Rh (Fm-3m), Sb migration by the vacancy mechanism, on Rh's site, paired with a vacancy of Rh; PBEsol on r2SCAN geometries (remark: not checked against measurements); E_m (3D) 2.12 eV; energy of the highest solute–vacancy exchange transition state above the lowest-energy solute–vacancy pair 0.92 eV; solute–vacancy binding energy (positive = attractive) 0.53 eV
cubic niobium carbide (NbC) (Fm-3m, no. 225), indium diffusion by exchange with a vacancy, on C's site, paired with a vacancy of C; RPBE on r2SCAN geometries (remark: not checked against measurements; the ideal crystal is unstable in this method; activation energies built on it missed their lab check); E_m (3D) 2.58 eV; energy of the highest solute–vacancy exchange transition state above the lowest-energy solute–vacancy pair 2.27 eV
tetragonal hafnium silicate (HfSiO4) (I41/amd, no. 141), tantalum diffusing interstitially, path: the lowest for long-range travel along one line, charge +2; r2SCAN meta-GGA (remark: not checked against measurements); migration energy 0.25 eV
orthorhombic dimolybdenum carbide (Mo2C) (Pbcn, no. 60), rhodium diffusing interstitially, axes a < c < b; optB86b-vdW on r2SCAN geometries (remark: not checked against measurements); migration energy along [001] 1.05 eV; E_m (3D) 1.63 eV; transition-state solution energy of Rh, highest saddle, vs. elemental bulk Rh 5.86 eV